DFT results

compound	case	theory	result
gaseous FeCl2(CO)4⁻	doublet, anion of: tetracarbonyldichloroiron	ωB97X-D3(BJ)	distance between the central Fe atom and a coordinating Cl atom 2.610 Å; distance between the central Fe atom and a coordinating C atom 1.852 Å; smallest C–Fe–C valence angle 90 deg; largest C–Fe–C bond angle 177 deg; smallest angle subtended at iron by its carbon and chlorine neighbours 88 deg; widest angle at iron between Fe–C and Fe–Cl bonds 92 deg
gaseous FeCl2⁺	sextet, cation of: iron dichloride	ωB97X-D3(BJ)	distance between the central Fe atom and a coordinating Cl atom 2.049 Å; Cl-Fe-Cl bond angle 141 deg